DFT results

Compound	Space group	System	Theory	Result
AlO12Re3	R3c, no. 161	-	r2SCANh	formation energy -1.91 eV per atom
Co4CuGe4Nb3SiTi2	I-4m2, no. 119	-	HSE	calculated least direct gap 1.08 eV
As2Cl2Zn	R-3m, no. 166	gap: own, wavelength: 193, period: 100, width: 30, height: 150	r2SCAN with the gap of VASP's rev-vdW-DF2, with independent particles	film's refractive index n at 193 nm 1.82; film's extinction coefficient k at 193 nm 1.72
FMo4O11	Pc, no. 7	gap: HSE06, wavelength: 248, period: 100, width: 30, height: 150	r2SCAN+U with the gap of HSE06, with independent particles	film's refractive index n at 248 nm 2.36; film's extinction coefficient k at 248 nm 1.69